Computed values

Task: estimate the harmonic transition-state theory on RPBE//rev-vdW-DF2 result for the reaction NiCp(NO)* → Ni(NO)* + (Cp)* on Ni-terminated δ-Ni2Si(100) (axes b < a < c) precovered with 2.9 N(CH3)2 per nm² (1.05 nm² cell) (remark: the barrier may be too high, as the path starts above the reactants' lowest state; the layer rearranges into a higher form than its reference, and a lower one may exist; a lower path, on which other bonds change too, may exist; may be too fast, as any rise to the separated fragments isn't counted).
Answer: log10 of the reactive sticking coefficient at 300 °C, neglecting site blocking by the layer -17.2

Q: What does rev-vdW-DF2//r2SCAN+rVV10 give for the removal of one surface atom as SiF(g) on Si(111) covered by 1 ML F (one per top Si atom) (1.15 nm² cell) (remark: not checked against measurements; an upper bound)?
A: The removal energy at the easiest site found, with any ligands taken from the surface is 5.43 eV.

Task: estimate the r2SCAN on HSE06 geometries result for the vacancy-Sr pair (V$_{O}$–Sr$_{Hf}$) in m-hafnium oxide (charge +1, spin 1/2, on the O site with 3 Hf at a mean 2.08 Å, about C1 symmetry, nucleus: Hf with 7 O at 2.06 to 2.24 Å, 3.54 Å from the atom with the most spin) (remark: this charge is never the stable one).
Answer: spin density integrated over the atom's Voronoi cell -0.003 electrons

Task: estimate the r²SCAN result for an O atom (bonded to 2 In and 1 Ga at 1.90 to 2.11 Å) in amorphous multicomponent oxide with In, Ga and Zn cations in a mole ratio of 3:1:1 (defect-free, quenched sample 8) (remark: such values missed their lab check; a learned potential made the glass).
Answer: NQCC C_Q for ¹⁷O 4.97 MHz and EFG tensor asymmetry 0.22

Task: estimate the LAK with a full core hole on r2SCAN geometries result for the mean spectrum of 8 random O atoms in reduced-density amorphous InGaZnO$_{4}$ (ρ = 5.24 g cm⁻³) (defect-free, quenched sample 7, 1 eV broadening, energy scale calibrated to ZnO's measured peak) (remark: such values missed their lab check; a learned potential made the glass).
Answer: oxygen K-edge XAS onset (0.25 Mb cross-section threshold) 532.29 eV, center of mass of the O K-edge XAS spectrum between 528 and 548 eV 538.63 eV and O K-edge absorption peak energy (single peak) 535.3 eV

Task: estimate the RPBE on rescaled r2SCAN geometries result for a free-standing 0.87 nm diameter [010] nanowire of orthorhombic palladium monosilicide in No. 62 (14 atoms per repeat, as Pd7Si7, 300 K, current along the wire) (remark: not checked against measurements).
Answer: ballistic Landauer conductance at μ − E$_{F}$ = -0.2 eV 4.12 G₀, ballistic Landauer conductance at μ − E$_{F}$ = -0.1 eV 2.47 G₀, ballistic Landauer conductance at μ − E$_{F}$ = +0.1 eV 4.75 G₀ and ballistic Landauer conductance at μ − E$_{F}$ = +0.2 eV 4.37 G₀

Q: What does harmonic transition-state theory on optB88-vdW//rev-vdW-DF2 give for the reaction Ni(Me-amd)2* + H* → Ni(Me-amd)* + HMe-amd* on Ni(111) (HMe-amd: N,N'-dimethylacetamidine, Me-amd: N,N'-dimethylacetamidinate) (remark: the same calculation in rev-vdW-DF2 missed its lab check on barriers; the saddle is only one stage's, and another may be higher; DFT didn't follow the whole path)?
A: The log10 of the forward rate constant in site⁻¹ s⁻¹ at 200 °C and unit coverages is 0.0, the log10 of the forward rate constant in site⁻¹ s⁻¹ at 300 °C and unit coverages is 2.7, the log10 of the forward rate constant in site⁻¹ s⁻¹ at 400 °C and unit coverages is 4.7 and the common logarithm of the rate constant of the back reaction in s⁻¹ per site, at 300 °C and unit coverages is 6.0.

Task: estimate the r2SCAN+rVV10 result for an O-vacancy defect near the SiO$_{2}$/Si(001) interface, structure 3 (0.9 Å into the Si from interface 1, total charge 0, reaction: among the atoms of Si-Si + NH3, a step that breaks N-H and forms Si-H) (remark: one path at one site in one model; a more direct path may be much lower; not checked against measurements).
Answer: barrier for the forward reaction 0.46 eV and energy of the transition state relative to the final state 0.82 eV

Task: estimate the CCSD(T)//ωB97X-D3(BJ) result for gaseous SeMe(OSiMe3) (name: methyl(trimethylsiloxo)selenium) (remark: not checked against measurements; spin-contaminated).
Answer: vertical detachment energy (VDE) of the anion 2.60 eV

Task: estimate the r2SCAN+rVV10//rev-vdW-DF2 result for SiH$_{2}$Cl$_{2}$/Si-terminated NbSi$_{2}$(10-12) with an Nb precoverage of 16.9 nm⁻² (1.53 nm² cell) (remark: the same calculation in rev-vdW-DF2 missed its lab check on clean surfaces; the surface itself rearranges; an adsorbed state may be short-lived; it may split as it lands; the layer has a lower arrangement that the search missed; the layer is metastable).
Answer: ΔE$_{ads}$ (negative for stable adsorption) -3.54 eV

Task: estimate the PBEsol on rescaled r2SCAN geometries result for Cl trapped at a vacancy of Ni in cubic trinickel silicide in No. 221 (Cl next to 4 Ni and 4 Si) (remark: not checked against measurements; the small cell strains the interstitial, raising its energy).
Answer: interstitial Cl–vacancy binding energy without zero-point correction (positive = attractive) 4.27 eV and trapping energy of interstitial chlorine at the vacancy (positive if trapping is favourable, including r2SCAN zero-point energy) 4.29 eV

Q: What does HSE06 on r2SCAN geometries give for an O atom (bonded to 1 Ga and 3 Zn; 3.64 Å from the defect) at interstitial H (charge -1; as a hydroxyl; nearest metals Zn at 2.4 Å, Zn at 2.5 Å, Ga at 2.6 Å, Zn at 2.7 Å and Ga at 3.2 Å) in non-crystalline Ga-Zn oxide of metal composition Ga:Zn = 1:2 (remark: such values missed their lab check; a learned potential made the glass; the structure isn't a minimum in HSE06; metals trap two of the electrons, and in HSE06 such forms are almost never as stable as charge +1; includes a lasting rearrangement of the glass)?
A: The NQCC C_Q for ¹⁷O is 3.12 MHz.

Task: estimate the HSE06 on r2SCAN+rVV10 geometries result for cubic zinc-blende ZnS with 16.7% of the cations substituted by Ca (stress-free, one quasi-random Zn40Ca8S48 cell) (remark: not checked against measurements).
Answer: total energy relative to the wurtzite structure 11.8 meV per formula unit

Task: estimate the TASK on r2SCAN geometries result for cubic SrTiO3 (Pm-3m) with Nb on 6.25% of the Ti sites (1.0×10²¹ cm⁻³) (periodic array of neutral dopants, at the undoped r2SCAN lattice, no spin-orbit coupling) (remark: not checked against measurements; forms that distort the whole host were lower).
Answer: Fermi energy measured from the bottom of the conduction band 0.146 eV

Task: estimate the rev-vdW-DF2 result for dissociation of adsorbed C$_{2}$H$_{6}$ into 2 adsorbed CH$_{3}$ on the Al-terminated NiAl(100) surface (remark: this method missed its lab check).
Answer: activation energy from the adsorbed reactant 2.10 eV and transition-state energy relative to the gas-phase reactant 1.92 eV

Q: What does PBE0-D3(BJ)/SMD//B3LYP-D4 give for the aqueous cleavage of the Si-O bond of Si(OH)3-OC2H5 (a cluster model of deposited SiO2) by water (3 further explicit waters, in pure water, associative path) (remark: this method missed its lab check; in ωB97M-V/SMD it lies below a neighboring minimum, so is no barrier from that side)?
A: The Gibbs free energy of TS2 (2 H transfers) relative to the separated reactants at 25 °C is 82.4 kJ/mol, the ΔG(separated reactants → TS3) at 25 °C with 2 H transfers in TS3 is 84.8 kJ/mol and the G(TS4) − G(separated reactants) for Si-O cleavage at 25 °C is 57.9 kJ/mol.

Q: What does TASK give for a near-interface V_Si at SiO$_{2}$/4H-SiC(1-100) (5.5 Å into the 4H-SiC from interface 1, at a site bonded to 4 C) (remark: one site in one model; the same calculation in HSE06 missed its lab check)?
A: The (-1/-2) charge transition level above the VBM of 4H-SiC is 2.06 eV and the (-2/-3) charge transition level above the VBM of 4H-SiC is 2.57 eV.

Task: estimate the r²SCAN result for an O atom (bonded to 3 In and 1 Zn; to 4 In without the defect; 3.74 Å from the defect) at interstitial H (charge -1; as H on metal; nearest metals Zn at 1.6 Å, Zn at 1.8 Å, Zn at 3.0 Å, Zn at 3.6 Å and Ga at 3.7 Å) in amorphous multicomponent oxide with In, Ga and Zn cations in a mole ratio of 3:1:2 (remark: not checked against measurements; a learned potential made the glass; usually not the lowest form at this charge; includes a lasting rearrangement of the glass; without the cell's charged background, about 0.2 eV higher per unit of positive charge; with the core hole its sign may differ).
Answer: initial-state chemical shift of the O 1s binding energy from its mean in the defect-free film -0.10 eV and initial-state O 1s core-level shift (CLS) from the same atom's binding energy in the pristine structure -0.01 eV

Task: estimate the r2SCAN+rVV10 result for HfO$_{2}$:(Sc,W) in the polar Pca2₁ phase, on 12.5% and 6.25% of cation sites respectively (stress-free, one quasi-random Hf26Sc4W2O64 cell).
Answer: mean Born charge of scandium 4.05 e, mean Born charge of hafnium 5.23 e, mean Born charge of tungsten 6.63 e and mean Born charge of oxygen -2.59 e

Task: estimate the HSE06 result for Ba on the As site (Ba$_{As}$) in monoclinic arsenic triselenide in No. 14 (on the 4e site with 3 Se neighbours at a mean 2.42 Å) (remark: not checked against measurements).
Answer: E(1+/1-) - E$_{VBM}$ 0.96 eV and E$_{CBM}$ - E(1+/1-) 1.08 eV

Task: estimate the r2SCAN+rVV10 result for a top Ga atom (originally bonded to 5 F) carrying 2 dmae (the surface has 2 F fewer; dmae = 2-dimethylaminoethoxide) on fivefold site of GaF$_{3}$(01-12) (2.01 nm² cell) (remark: a state may be metastable).
Answer: Bader atomic charge of Ga 2.13 e, total Bader charge of the ligands -0.81 e, outward shift of the Ga atom 0.17 Å, length of the shortest bond between Ga and a surface atom 1.83 Å and number of surface bonds retained by the Ga atom 3

Q: What does HSE06 ΔSCF on r2SCAN geometries give for a Zn atom (neighbours O at 1.83, 1.88 and 1.99 Å; nearest metal Zn at 2.88 Å; 2.19 Å from the defect) at an O vacancy (charge +2; the missing O was bonded to 2 In and 1 Zn; nearest metals In at 2.1 Å, Zn at 2.2 Å, In at 2.3 Å, Zn at 2.6 Å and Zn at 3.2 Å) in non-crystalline In-Zn oxide of metal composition In:Zn = 1:2 (remark: not checked against measurements; a learned potential made the glass; without the cell's charged background, about 0.2 eV higher per unit of positive charge)?
A: The XPS chemical shift ΔE$_{b}$ of the Zn 2p level relative to its mean in the defect-free film is 1.11 eV.

Task: estimate the HSE06 result for Cd on Si's site in beta-Si3N4 in P63/m (charge 0, spin 1, about Cs symmetry, nucleus: N with 2 Si at 1.73 Å and 1 Cd at 2.10 Å, with the most spin).
Answer: isotropic part of the nitrogen-14 hyperfine tensor 13.0 MHz, ¹⁴N anisotropic hyperfine constant b (A∥ = a + 2b) 18.0 MHz, ¹⁴N quadrupole coupling constant e²qQ/h 4.62 MHz, asymmetry parameter of the electric-field-gradient (EFG) tensor 0.56, spin density integrated over the atom's Voronoi cell 0.740 electrons and site-projected net spin of s character (PAW sphere) 0.019 electrons

Q: What does r2SCAN+rVV10 give for a dangling bond on a Ga atom back-bonded to two As and one O, near the interface between Al$_{2}$O$_{3}$ and In$_{0.5}$Ga$_{0.5}$As(001) terminated by cations (0.5 Å into the In0.5Ga0.5As from interface 2, the lower cation-terminated (001) face of In0.5Ga0.5As against Al2O3, total charge 0, reaction: Ga-F + H2O → Ga-OH + HF) (remark: one path at one site in one model; an end point may not be fully relaxed; more than one step, with one saddle converged; the path dips below its end; not checked against measurements)?
A: The energy of the transition state relative to the final state is 0.61 eV.